crystal & space group & case & method & remark & result \\
\hline
nickel thiogallate & - & neutral Ga vacancy in a sheet, 28-site supercell & r2SCAN & - & height between the outermost atoms 8.726 Å; mean outward shift of the defect site's first shell of neighbours -0.218 Å; largest shift of a host atom 0.340 Å \\
Bi$_3$SbSe$_3$Te$_3$ & - & neutral Te vacancy (next to 5 Bi and 1 Sb) in a sheet, 20-site supercell & PBEsol & - & height between the outermost atoms 7.423 Å; mean outward shift of the defect site's first shell of neighbours -0.151 Å; largest shift of a host atom 0.335 Å \\
Hf2SSe2Te & - & Nb substituting for Hf (next to 2 S, 2 Se and 2 Te) in a sheet, 25% Nb & r2SCAN & - & height between the outermost atoms 3.424 Å; mean distance from the doped site to its 6 nearest neighbours 2.656 Å; change in area per atom -3.650 % \\
ScSbS$_3$ & - & Pb replacing Sc in a sheet, 25% Pb doping & PBEsol & - & height between the outermost atoms 6.241 Å; mean distance from the doped site to its 6 nearest neighbours 2.836 Å; change in area per atom 2.624 % \\
boron nitride & - & C replacing N in a sheet, 6.25% C doping & PBE & - & height between the outermost atoms 0.000 Å; mean distance from the doped site to its 3 nearest neighbours 1.514 Å; change in area per atom 0.979 % \\
H$_2$CrO$_2$ & Cmc2$_1$ & two-dimensional structure, thickness 1 layer & r²SCAN+rVV10 & not the ground state & height between the outermost atoms 6.139 Å; lattice constant a 3.063 Å; lattice constant b 5.304 Å \\
As$_2$SSe$_2$ & - & P replacing S (1-fold site) in a sheet, 25% P doping & PBEsol & - & height between the outermost atoms 5.981 Å; mean distance from the doped site to its nearest neighbour 2.349 Å; change in area per atom -4.613 % \\
GeCr$_2$SiSe$_6$ & - & neutral Ge-on-Cr antisite in a sheet, 30-site supercell & PBE & - & height between the outermost atoms 3.396 Å; mean outward shift of the defect site's first shell of neighbours 0.131 Å; largest shift of a host atom 0.140 Å \\
Hf3SnSe2S6 & - & neutral Se-on-S antisite (next to 2 Hf and 1 Sn) in a sheet, 36-atom cell & r2SCAN & - & height between the outermost atoms 3.284 Å; mean outward shift of the defect site's first shell of neighbours 0.014 Å; largest shift of a host atom 0.094 Å \\
ZrSSe & - & neutral S vacancy in a sheet, 36-atom cell & r2SCAN & - & height between the outermost atoms 3.253 Å; mean outward shift of the defect site's first shell of neighbours 0.419 Å; largest shift of a host atom 0.422 Å \\
BiSb$_3$Se$_3$Te$_3$ & - & neutral Se-on-Te antisite (site 3 of 3) in a sheet, 20-site supercell & PBEsol & - & height between the outermost atoms 7.137 Å; mean outward shift of the defect site's first shell of neighbours -0.027 Å; largest shift of a host atom 0.039 Å \\
In$_3$Ga$_3$S$_2$Se$_4$ & - & Cl replacing S (next to 2 Ga and 1 In) in a sheet, 25% Cl doping & PBEsol & - & height between the outermost atoms 5.211 Å; mean distance from the doped site to its 3 nearest neighbours 2.628 Å; change in area per atom 2.296 % \\
Ta$_2$PdSe$_6$ & - & Cl replacing Se (site 3 of 3) in a sheet, 5.56% Cl doping & PBEsol & - & height between the outermost atoms 3.930 Å; mean distance from the doped site to its 3 nearest neighbours 2.636 Å; change in area per atom -0.345 % \\
tantalum(IV) selenide & - & Cl replacing Se in a sheet, 4.17% Cl doping & PBEsol & - & height between the outermost atoms 3.390 Å; mean distance from the doped site to its 3 nearest neighbours 2.557 Å; change in area per atom -0.406 % \\
SnSb$_2$Te$_4$ & - & neutral Sn vacancy in a sheet, 28-site supercell & PBEsol & - & height between the outermost atoms 10.83 Å; mean outward shift of the defect site's first shell of neighbours -0.173 Å; largest shift of a host atom 0.402 Å \\
HfSnS$_2$Se$_2$ & - & Cl replacing S in a sheet, 25% Cl doping & r2SCAN & - & height between the outermost atoms 3.118 Å; mean distance from the doped site to its 3 nearest neighbours 2.772 Å; change in area per atom 2.632 % \\
elemental iron & - & thin (110)-oriented layer, approximately 10 Å thick & PBE & doubtful & height between the outermost atoms 8.082 Å \\
lead dibromide & - & Sb replacing Pb in a sheet, 6.25% Sb doping & PBE & - & height between the outermost atoms 3.351 Å; mean distance from the doped site to its 6 nearest neighbours 2.940 Å; change in area per atom 0.915 % \\
ReMoW$_2$S$_8$ & - & neutral S-on-W antisite in a sheet, 36-site supercell & PBEsol & - & height between the outermost atoms 3.231 Å; mean outward shift of the defect site's first shell of neighbours 0.042 Å; largest shift of a host atom 0.218 Å \\
platinum(IV) sulfide & - & Al replacing Pt in a sheet, 25% Al doping & PBEsol & - & height between the outermost atoms 2.525 Å; mean distance from the doped site to its 6 nearest neighbours 2.413 Å; change in area per atom -1.878 % \\
tungsten(IV) selenide & - & Nb replacing W in a sheet, 6.25% Nb doping & LDA & - & height between the outermost atoms 3.354 Å; mean distance from the doped site to its 6 nearest neighbours 2.547 Å; change in area per atom 0.406 % \\
ordered Hf$_{0.4}$Zr$_{0.6}$S$_2$ & - & As replacing S (site 1 of 5) in a sheet, 10% As doping & r2SCAN & - & height between the outermost atoms 3.209 Å; mean distance from the doped site to its 3 nearest neighbours 2.722 Å; change in area per atom -0.178 % \\
ScSb3Se2Te4 & - & neutral Sb vacancy (site 3 of 3) in a sheet, 20-atom cell & PBE & - & height between the outermost atoms 7.314 Å \\
TaMoS$_4$ & - & Sb replacing Mo in a sheet, 16.7% Sb doping & PBEsol & - & height between the outermost atoms 3.157 Å; mean distance from the doped site to its 6 nearest neighbours 2.585 Å; change in area per atom 1.395 % \\